DFT results

Mg₄MnPd₅ in P4/mmm was studied in PBEsol+DMFT (remark: not the ground state), where its largest lasting moment of a d shell in the paramagnet equals 3.944 μB and its largest instantaneous moment of a d shell equals 4.018 μB.
V_Pt (q = 0) in Ti₂RhPtCu₂Al₂ in P4̄m2 (32-atom cell) was studied in rev-vdW-DF2, where its density of states within about 0.4 eV of the Fermi level equals 0.622 states/eV per atom.
Within PBEsol, Mo4WAl in C2/m is found to have a volume of 15 Å³ per atom.
Within r2SCAN+rVV10, AuSn₄Sb₅ in Fmmm is found to have a density of states within about 0.4 eV of the Fermi level of 0.501 states/eV per atom.
Mo_V in VZn₇ in Fm3̄m (1 in 4) was studied in PBEsol (remark: doubtful), where its density of states within about 0.4 eV of the Fermi level equals 0.377 states/eV per atom.
Within r2SCAN, Hf₆Ga₂N in Fm3̄m is found to have a formation energy of -0.6 eV per atom.
V_Cr (q = 0) in SrCrNiP₂ in I4̄m2 (25-atom cell, from the pure elements) was studied in MACE-MPA-0 (machine-learned potential), where its formation energy equals 1.0 eV.
The (010) facet of Sc₃RhCo₂Ge₃ in Amm2 (22.1 Å film) was studied in PBEsol, where its density of states within about 0.2 eV of the Fermi level equals 0.671 states/eV per atom.